Computed values

Q: What does r2SCAN give for an O atom (bonded to 2 In and 1 Ga; 2.73 Å from the defect) at an O vacancy holding two H (charge 0; as two H on metals; the missing O was bonded to 2 In and 1 Zn; nearest metals In at 2.1 Å, In at 2.1 Å, Zn at 2.2 Å, In at 3.2 Å and Zn at 3.2 Å) in amorphous In-Ga-Zn oxide (In:Ga:Zn = 5:1:3) (remark: such values missed their lab check; a learned potential made the glass)?
A: The C_Q(¹⁷O) is 3.73 MHz and the η (EFG) is 0.53.

Task: estimate the r2SCAN result for an O atom (of a hydroxyl; neighbours Ga at 1.86 Å (which has 5 O), In at 2.17 Å (6 O); H at 1.035 Å; 1.03 Å from the defect) at interstitial H (charge +1; as a hydroxyl; nearest metals Ga at 2.3 Å, Zn at 2.6 Å, In at 2.8 Å, In at 2.9 Å and In at 3.0 Å) in InGaZnO₄ in the amorphous phase (remark: such values missed their lab check; a learned potential made the glass; includes a lasting rearrangement of the glass; the sign means little, as η is near 1).
Answer: C_Q(¹⁷O) 3.67 MHz and η (EFG) 0.83